Simulation summary

At the HSE06 level, V_O + 2 H near the a-SiO₂/a-InGaZnO₄ interface (1.3 Å deep in a-InGaZnO₄, measured from interface 1) (remark: one site in one model; the glass itself may hold the carrier; the passivant doesn't stay bonded at the defect; includes a wider rearrangement of the stack; an unsure charge correction; this method missed its lab check) shows a Fermi level above the amorphous InGaZnO₄ VBM at which charge states +4 and +2 have equal formation energy of 2.57 eV.

According to r2SCAN, near-interface oxygen vacancy in a-Al₂O₃/a-InGaZnO₄ (2.0 Å from interface 2 in a-Al₂O₃, coordinated by 2 Al) (remark: one site in one model; one charge is only metastable; not converged with the cell's size; a lower structure may be missing; the same calculation in HSE06 missed its lab check) has a Fermi level above the amorphous InGaZnO₄ VBM at which charge states +2 and +1 have equal formation energy of 3.86 eV and a Fermi level above the amorphous InGaZnO₄ VBM at which charge states +2 and 0 have equal formation energy of 2.96 eV.